Computed values

In2S3 in R-3c, (0001) surface, 8.8 Å film | PET-OMAD-S+D3(BJ) (machine-learned potential) | E_surf: 0.3 J m⁻²
In4TeSe2S in P3m1, no. 156, tin at the indium position (SnIn) (site 2 of 4), substituted fraction x = 1/16 | PET-MAD-S 1.6+D3(BJ) (machine-learned potential) | substitution energy E_sub: 1.0 eV